With r²SCAN, we obtain for Cu (Fm-3m) (in compression along [111], other stresses relaxed) (remark: past the first instability in r2SCAN) a deformation energy (14% compressive strain) of 174.1 meV per atom, a deformation energy (16% compressive strain) of 223.3 meV per atom, a deformation energy (18% compressive strain) of 274.4 meV per atom and a deformation energy (20% compressive strain) of 325.0 meV per atom.

With RPBE ΔSCF on r2SCAN+rVV10 geometries, we obtain for an O atom (bonded to H and C, and to Mo of the surface) of intact adsorbed MeOH on adsorbate-free Mo (110) facet (0.89 nm⁻² coverage) (remark: not checked against measurements; at best metastable, as a reacted form is lower) a core-level O 1s binding-energy shift (relative to O bonded to H and C in gaseous MeOH, after adding the adsorbate-free surface's work function) of -1.18 eV.

With harmonic transition-state theory on optB88-vdW//rev-vdW-DF2, we obtain for CO2* → CO* + O* on Ru(10-11) (remark: the same calculation in rev-vdW-DF2 missed its lab check on barriers) a lg(k_fwd/s⁻¹) at 200 °C of 11.8, a lg(k_fwd/s⁻¹) at 300 °C of 12.1, a lg(k_fwd/s⁻¹) at 400 °C of 12.4, a log10 of the reverse rate constant in s⁻¹ at 300 °C, per site at unit coverages of 0.1 and a log10 of the fraction of gas-phase collisions with the surface that lead to reaction at 300 °C of 0.0.

With ωB97M(2)//PBE0-D3(BJ), we obtain for the gas-phase reaction SeH(NEt2) → SeH2 + EtN=CHMe (remark: not checked against measurements) a reaction enthalpy change, ΔH_rxn (298 K) of 3.0 kJ mol⁻¹.

Calculations on pseudomorphic vanadium on a bare TiN (111) surface terminated by titanium with r2SCAN+rVV10 yield a lesser of the two principal misfit strains, relative to the layer's own bcc (110) (positive if stretched) of 0.4 %, a maximum principal misfit strain against its own bcc (110) plane (positive in tension) of 23.0 % and an εxx = εyy relative to fcc (111) at equal atomic volume (positive = tension) of 12.7 %.

With r2SCAN with HSE06 band edges, we obtain for a Hf_Ga center in GaInZnO4 (R3m, No. 160) (growth conditions chosen to minimise the dopant's formation energy, chemical potentials of -5.26 eV (Hf) and -0.8 eV (Ga) referenced to the elements) (remark: not checked against measurements) a formation energy at the VBM for charge state +1 of -1.93 eV and a formation energy with the Fermi level at midgap of -0.42 eV.

With GGA-PBEsol, we obtain for O-deficient, Sr-doped monoclinic Hf0.5Zr0.5O2 (P21/c), 6.25% of cation sites holding Sr and 3.12% of O sites empty for charge neutrality (-2% biaxial strain relative to the polar phase's (001) plane, lowest-energy orientation for this phase, one Hf15Zr15Sr2O62 SQS cell) (remark: not checked against measurements) a shortest pseudocubic lattice parameter of 4.939 angstrom, a second-longest pseudocubic lattice parameter of 5.160 angstrom and a long-axis lattice parameter of the pseudocubic cell of 5.374 angstrom.

With LAK, we obtain for La_Hf in the TiN(001)–m-HfO2(010)–TiN(001) capacitor stack with 3.7 surplus O per nm² (2.8 Å from the outer electrode plane, interface 1, nearest neighbours 6 O, 9.4×10¹³ per cm²) (remark: one site in one model; only its sign was checked against measurements) a shift in electron barrier height (positive if the EWF increases) of 0.27 eV.